Calculated properties

One impact of a neutral 50 eV Ar atom on bare W(110) slab (incidence angle 75° from the surface normal, impact parameters 1.83 and 1.43 Å to two top-layer W atoms, slab at 0 K, at peak force on the projectile) was studied in PBEsol on r²SCAN geometries (remark: not checked against measurements; one trajectory, not a mean), where its potential energy relative to the slab at rest and the projectile at infinity equals 3.25 eV.
an additional ruthenium atom in the amorphous As2Se3 matrix (charge state +2, EF at midgap, averaged over the lowest-energy site of each cell) was studied in PBEsol on r²SCAN geometries (remark: not checked against measurements; a learned potential made the glass; the guest binds to a flaw of the glass in some cells), where its solution energy referenced to bulk Ru equals 0.42 eV and its solution energy relative to a free Ru atom equals -7.35 eV.
Within HSE06 ΔSCF on r²SCAN+rVV10 geometries, a surface O atom (bonded to H and Zn, and to In of the adsorbate; 0.6 Å above the adsorbate-free surface's top heavy atom) beside the adsorbed product of the step O-In(NMe2)2* + H2O → O-In(NMe2)(OH)* + HNMe2 (earlier: In(NMe2)3 monomer binds at O-H and loses NMe2 as HNMe2) on (0001)-oriented wurtzite-phase ZnO, surface-hydroxylated to 5.6 bridging OH groups/nm² (coverage 0.92 × 10¹⁴ cm⁻²) (remark: its lab check passed, but had no case like this; the slab has an unscreened polarization field; the slab's own field lowers the top's lines by roughly 0.2 eV against the substrate's; the product may have lower forms) is found to have an O 1s core ionization energy (relative to the vacuum level of the surface with no adsorbate, calibrated using one experimental peak) of 534.86 eV and an O 1s binding energy shift relative to the substrate peak of 1.74 eV.
Within HSE06-D3(BJ)//r²SCAN+rVV10, the reaction O-H* + SiI4 → O-SiI3* + HI (first ligand exchange) on a-SiO2 (4.1 OH/nm²) (A_cell = 1.45 nm²) (remark: not checked against measurements; one patch of a glass that a learned potential made) is found to have an energy of adsorption of the unreacted species (exothermic taken as negative) of -1.15 eV, a reaction energy with reactants and products at infinite separation of -0.61 eV, a reaction energy from separated reactants to separated products at the most favorable site found of -0.92 eV, a ΔE (separated reactants → adsorbed products, before desorption) of -0.95 eV and an energy of desorption of the volatile reaction product of 0.35 eV.